Computed values

r2SCAN meta-GGA run on ZrTiAs2Te2 (Imm2) finished: atomic volume = 21.7 Å3/atom
r2SCAN+SOC run on tetragonal ZrTa₂Ir₉ (No. 123), neutral vacant Ta site (Va_{Ta}), supercell of 24 atoms finished: near-Fermi-level density of states (DOS, window half-width ≈ 0.4 eV) = 0.708 states/eV per atom
EV93 run on rhombohedral CaCrF₆ (No. 148), Bi-for-Ca substitution (Bi_{Ca}), 1/4 substitution (remark: doubtful: the moment doesn't fit the electron count, so bands are partly filled on this k-mesh) finished: total spin moment per cell = 4.74 Bohr magnetons, max. atomic spin moment ms = 2.190 Bohr magnetons
DFT (PBEsol) run on HgTe (F-43m), Bi substituting for Te, 1 in 16 finished: calculated gap between the highest occupied and lowest unoccupied levels = 0.000 eV
PET-OMAD-S (machine-learned potential) run on InGa4As3Sb2 (R3m) finished: single-crystal elastic constant C44 = 25.74 GPa, ν (Hill average) = 0.271, empirical Vickers hardness estimate = 4.389 GPa, longitudinal sound velocity vl (polycrystalline) = 4.112 km s⁻¹, speed of sound (shear waves, polycrystal) = 2.304 km s⁻¹, elastic Debye temperature θD = 257.2 K
rVV10 run on rhombohedral CrSb₃S₈ (No. 166), 2D form, number of layers: 1 finished: cleavage energy = 0.36 J m-2
r2SCAN meta-GGA run on hexagonal Zr₃PdNiCuAl₃ (No. 174), neutral Ni on the Zr site (Ni_{Zr}), 27-site supercell, all Δμ = 0 relative to the elemental phases finished: formation energy = 2.21 eV
DFT-LDA run on hexagonal Mg₆YAg₄ (No. 187), neutral vacant Ag site (Va_{Ag}) (9-fold site), 33-site supercell, all Δμ = 0 relative to the elemental phases (remark: doubtful: the cell isn't fully relaxed) finished: formation energy = 0.62 eV
r2SCAN meta-GGA run on monoclinic SrY₃Pd₄ (No. 8) finished: near-Fermi-level density of states (DOS, window half-width ≈ 0.4 eV) = 0.603 states/eV per atom, mixing enthalpy with respect to Cmcm YPd and Cmcm SrPd = 43.05 meV atom⁻¹
HSE06 hybrid DFT run on tetragonal Sr₂Cu₄GeP₃ (No. 115), neutral vacant P site (Va_{P}) (5-fold site), supercell of 40 atoms finished: near-Fermi-level density of states (DOS, window half-width ≈ 0.4 eV) = 0.205 states/eV per atom
BEEF-vdW run on orthorhombic Ca₂Cu₄PtGe₃ (No. 21), Si-for-Ge substitution (Si_{Ge}) (4-fold site), 1/9 substitution finished: near-Fermi-level density of states (DOS, window half-width ≈ 0.4 eV) = 0.417 states/eV per atom
r2SCAN meta-GGA run on orthorhombic LaS₂ (No. 62), (100) slab, 8.0 Å thick film finished: E_vac − E_VBM = 6.10 eV
HSE06+D3(BJ) run on monoclinic ZrTiSe₄ (No. 10), Sc-for-Zr substitution (Sc_{Zr}), 1/4 substitution finished: near-Fermi-level density of states (DOS, window half-width ≈ 0.4 eV) = 0.149 states/eV per atom
r2SCAN meta-GGA run on φ-AgIn₂, Li-for-In substitution (Li_{In}), 1/16 substitution finished: substitution energy = -0.44 eV
r2SCAN meta-GGA run on MnMo5Ru2C4N4 (Cm), middle pair finished: near-Fermi-level density of states (DOS, window half-width ≈ 0.4 eV) = 0.490 states/eV per atom
r2SCAN meta-GGA run on monoclinic InGaAlP₃ (No. 9), (010) slab, 11.9 Å thick film finished: calculated band gap Eg = 1.63 eV